When PdAu6Al in Fmmm is calculated with DFT-PBEsol, the calculated energy band gap is 0.0 eV. We ran MS-PBEl on the (1 1 0) Mg5HfAg4 surface in P4/mmm (8.9 Å thick layer) and found that its calculated energy band gap is 0.0 eV.